{"formula": "4H-SiC", "sg": "P63mc", "case": "O replacing C (O_{C}), 4H, hexagonal C site, charge state +1, 1 unpaired electron, defect concentration 1×10²⁰ cm⁻³, free-carrier scattering neglected", "xc": "r2SCAN + T-matrix and Boltzmann transport", "remark": "this method missed its lab check on dopants that give free carriers; leaves out scattering by the defect's spin or reorientation", "average phonon-defect scattering rate at 2 THz due to the mass difference only [ns⁻¹]": 0.0014, "average phonon-defect scattering rate at 3 THz due to the mass difference only [ns⁻¹]": 0.0073, "average phonon-defect scattering rate at 4 THz due to the mass difference only [ns⁻¹]": 0.024, "average phonon-defect scattering rate at 6 THz due to the mass difference only [ns⁻¹]": 0.13, "average phonon-defect scattering rate at 8 THz due to the mass difference only [ns⁻¹]": 0.69, "average phonon-defect scattering rate at 12 THz due to the mass difference only [ns⁻¹]": 0.82}
{"formula": "rhombohedral GaInZnO4", "sg": "R3m", "case": "vanadium replacing Ga, ordered host, 1×10²⁰ defects per cm³ in charge state +2, excluding free-carrier scattering", "xc": "HSE06 (partly with r2SCAN force constants) + T-matrix and Boltzmann transport", "remark": "the same calculation in r2SCAN missed its lab check on dopants that give free carriers; the real, disordered material conducts heat much less well", "average phonon-defect scattering rate at 0.5 THz due to the mass difference only [ns⁻¹]": 0.00038, "average phonon-defect scattering rate at 1 THz due to the mass difference only [ns⁻¹]": 0.0059, "average phonon-defect scattering rate at 1.5 THz due to the mass difference only [ns⁻¹]": 0.030, "average phonon-defect scattering rate at 2 THz due to the mass difference only [ns⁻¹]": 0.090, "average phonon-defect scattering rate at 3 THz due to the mass difference only [ns⁻¹]": 0.15, "average phonon-defect scattering rate at 4 THz due to the mass difference only [ns⁻¹]": 0.91}
{"formula": "alpha-Ga2O3", "sg": "R-3c", "case": "C replacing O (C_{O}), q = +4, C relaxed off-site to a vacancy–interstitial-like geometry, no electron–phonon scattering, defect density 1e20 cm⁻³", "xc": "PBEsol (partly with r2SCAN force constants) + T-matrix and Boltzmann transport", "remark": "the same calculation in r2SCAN missed its lab check on dopants that give free carriers", "average phonon-defect scattering rate at 1.5 THz due to the mass difference only [ns⁻¹]": 0.00078, "average phonon-defect scattering rate at 2 THz due to the mass difference only [ns⁻¹]": 0.0023, "average phonon-defect scattering rate at 3 THz due to the mass difference only [ns⁻¹]": 0.010, "average phonon-defect scattering rate at 4 THz due to the mass difference only [ns⁻¹]": 0.020, "average phonon-defect scattering rate at 6 THz due to the mass difference only [ns⁻¹]": 0.016, "average phonon-defect scattering rate at 8 THz due to the mass difference only [ns⁻¹]": 0.70}
{"formula": "α-Al2O3", "case": "Si replacing O (Si_{O}), q = +4, Si relaxed off-site to a vacancy–interstitial-like geometry, no electron–phonon scattering, defect density 1e20 cm⁻³", "xc": "r2SCAN + T-matrix and Boltzmann transport", "remark": "this method missed its lab check on dopants that give free carriers", "average phonon-defect scattering rate at 2 THz due to the mass difference only [ns⁻¹]": 0.014, "average phonon-defect scattering rate at 3 THz due to the mass difference only [ns⁻¹]": 0.075, "average phonon-defect scattering rate at 4 THz due to the mass difference only [ns⁻¹]": 0.26, "average phonon-defect scattering rate at 6 THz due to the mass difference only [ns⁻¹]": 1.8, "average phonon-defect scattering rate at 8 THz due to the mass difference only [ns⁻¹]": 6.3, "average phonon-defect scattering rate at 12 THz due to the mass difference only [ns⁻¹]": 22}
{"formula": "wurtzite AlN", "sg": "P63mc", "case": "Bi on Al's site, neutral, 1e20 defects/cm³", "xc": "r2SCAN + T-matrix and Boltzmann transport", "remark": "this method missed its lab check", "average phonon-defect scattering rate at 2 THz due to the mass difference only [ns⁻¹]": 11, "average phonon-defect scattering rate at 3 THz due to the mass difference only [ns⁻¹]": 260, "average phonon-defect scattering rate at 4 THz due to the mass difference only [ns⁻¹]": 450, "average phonon-defect scattering rate at 6 THz due to the mass difference only [ns⁻¹]": 81, "average phonon-defect scattering rate at 8 THz due to the mass difference only [ns⁻¹]": 56, "average phonon-defect scattering rate at 12 THz due to the mass difference only [ns⁻¹]": 77}